With rev-vdW-DF2, we obtain for tantalum diselenide in No. 166 ((0001)-plane biaxial strain: -1.6%) a mean density of states in a window of roughly ±0.2 eV centred on EF of 0.524 states/eV per atom, an average Fermi velocity of 5.374 10⁵ m/s, a ΔE vs. the undeformed cell of 5.317 meV atom⁻¹ and an average in-plane stress (tensile positive) of -2.452 GPa. With PBEsol, we obtain for YZnIn in No. 189 a mean density of states in a window of roughly ±0.2 eV centred on EF of 0.167 states/eV per atom and a ΔE relative to C2/m of 33.71 meV atom⁻¹.